First-principles data

| Formula | Symmetry | Case | Theory | Electron effective mass m* [m_0] |
|---|---|---|---|---|
| monoclinic Al$_{2}$Li$_{2}$SeTe$_{3}$ | C2, monoclinic | - | PBEsol | 0.36 |
| trigonal CdPb$_{5}$Se$_{3}$Te$_{3}$ | P3m1, trigonal | -4.5% biaxial strain in the (11-20) plane, other dimensions held | HSE06 | 0.18 |